## MgCu3Zn3 in P63/m
r2SCAN results
nearest neighbours (Cu–Zn): 2.51 Å
nearest neighbours (Mg–Cu): 2.65 Å